{"formula": "first intermediate in the aqueous cleavage of the Si-N bond of Si(OSiH3)(NH2)2-NHSiH3 (a cluster model of silicon oxynitride) by OH⁻ with N(CH3)4⁺", "case": "3 further explicit waters, etchant at 1 mol/L, its parts already together, associative path; at this point: adduct", "xc": "B3LYP-D4/C-PCM", "interatomic distance r(Si-N) for the bond to the departing group [Å]": 1.751}
{"formula": "intermediate 1 for Si-N scission in Si(NH₂)₃-NH₂ (Si3N4 cluster model) by aqueous OH⁻", "case": "1 further explicit water, etchant at 1 mol/L, associative path; at this point: adduct", "xc": "B3LYP-D4/C-PCM", "interatomic distance r(Si-N) for the bond to the departing group [Å]": 1.771, "d(Si–O) of the new bond [Å]": 1.829, "angle between the newly formed bond and the leaving-group bond [deg]": 90}
{"formula": "the second intermediate in the aqueous cleavage of the Si-N bond of Si(CH3)(NH2)2-NHSiH3 (a cluster model of SiCN) by HF2⁻ with NH4⁺", "case": "3 further explicit waters, etchant at 1 mol/L, its parts already together, associative path; at this point: adduct", "xc": "B3LYP-D4/C-PCM", "interatomic distance r(Si-N) for the bond to the departing group [Å]": 1.726, "d(Si–F) of the new bond [Å]": 1.730, "angle between the newly formed bond and the leaving-group bond [deg]": 90}
{"formula": "fifth transition state in the aqueous cleavage of the Si-N bond of SiF3-NHSi(NH2)3 (a cluster model of silicon nitride) by F⁻", "case": "3 further explicit waters, etchant at 1 mol/L, associative path; at this point: Si-N breaks", "xc": "B3LYP-D4/C-PCM", "interatomic distance r(Si-N) for the bond to the departing group [Å]": 2.855, "modulus of the imaginary frequency ω_i [1/cm]": 91}
{"formula": "tenth transition state in the aqueous cleavage of the Si-N bond of Si(NH2)3-N(SiH3)2 (a cluster model of silicon nitride) by HF with H3PO4", "case": "3 further explicit waters, etchant at 1 mol/L, its parts already together, associative path; at this point: Si-N breaks", "xc": "B3LYP-D4/C-PCM", "interatomic distance r(Si-N) for the bond to the departing group [Å]": 2.841, "modulus of the imaginary frequency ω_i [1/cm]": 88}
{"formula": "first intermediate in the aqueous cleavage of the Si-N bond of Si(OH)-NH at a corner of the cage Si4(NH)6, whose other corners bear H (a cluster model of silicon nitride) by H3PO4", "case": "3 further explicit waters, etchant at 1 mol/L, associative path; at this point: adduct", "xc": "B3LYP-D4/C-PCM", "interatomic distance r(Si-N) for the bond to the departing group [Å]": 2.160}
{"formula": "the first transition state in the aqueous cleavage of the Si-N bond of Si(OH)3-N(CH3)SiH3 (a cluster model of SiCN) by OH⁻", "case": "3 further explicit waters, etchant at 1 mol/L, associative path; at this point: Si-O forms", "xc": "B3LYP-D4/C-PCM", "interatomic distance r(Si-N) for the bond to the departing group [Å]": 1.750, "modulus of the imaginary frequency ω_i [1/cm]": 181, "forming Si–O bond distance [Å]": 2.330, "attack angle relative to the bond to the leaving group [deg]": 178}